Crystal  Space group  Case  Theory  Relative coherence contribution to the lattice thermal conductivity at 300 K (BTE, machine-learned potential) [%]  Γ_4ph/Γ_total of heat-carrying modes (300 K, BTE, ML potential) [%]  Λ50 at 300 K (phonon BTE, MLIP) [nm]  κ_lat (a axis, 300 K, MLIP-BTE) [W m⁻¹ K⁻¹]  Lattice thermal conductivity κb at 300 K from BTE calculations with an ML potential [W m⁻¹ K⁻¹]  Lattice thermal conductivity along the c axis at 300 K (BTE, MLIP) [W m⁻¹ K⁻¹]
LuOAt  No. 129  temperature: 300  Boltzmann equation in PET-MAD, on a structure that the potential relaxed and DFT didn't  2.00  6.0  10.7  6.77  6.77  0.63
K4Na3LiSi8  No. 14  temperature: 300  Boltzmann equation in PET-MAD, on a structure that the potential relaxed and DFT didn't  53.00  10.0  5.1  0.46  0.47  0.53
scandium borate (ScBO3)  No. 167  temperature: 300  Boltzmann equation in PET-MAD, on a structure that the potential relaxed and DFT didn't  3.00  6.0  27.8  16.08  16.08  17.08
CuBe2AlSe4  No. 121  temperature: 300, grain: 20  Boltzmann equation in PET-MAD, on a structure that the potential relaxed and DFT didn't  0.74  12.1  178.8  12.64  12.64  11.52
LiScSn  No. 216  temperature: 300, grain: 50  Boltzmann equation in PET-MAD, on a structure that the potential relaxed and DFT didn't  0.14  34.7  2465.3  36.66  36.66  36.66
Mg4VO5  No. 164  temperature: 300  Boltzmann equation in PET-OMat, on a structure that the potential relaxed and DFT didn't  3.62  8.3  16.8  20.45  20.45  13.61
copper tantalum selenide (Cu3TaSe4)  No. 215  temperature: 300  Boltzmann equation in PET-MAD, on a structure that the potential relaxed and DFT didn't  2.00  15.0  193.8  5.89  5.89  5.89
Cu6Cd3As4S12  No. 146  temperature: 300  Boltzmann equation in PET-MAD, on a structure that the potential relaxed and DFT didn't  12.24  12.6  57.7  1.68  1.68  1.99